First-principles data

* C24H16Br4Cu2FeN8 (P-1, No. 2): r²SCAN+rVV10 shifted to the HSE06 gap index of refraction at 589 nm along a principal axis tilted 22° from a 1.79, refractive index n at 20° from [010] (λ = 589 nm) 2.02, n(589 nm) at 27° from c 2.15